α-quartz SiO2(10-10) with 7.6 vicinal silanols per nm², after adsorbing 6.1 HCl per nm², removal of one surface atom as SiCl4(g), 1.31 nm^2 surface supercell / HSE06//r2SCAN+rVV10 (remark: not checked against measurements; an upper bound) / E_removal (easiest site found, any ligands from the surface): 3.98 eV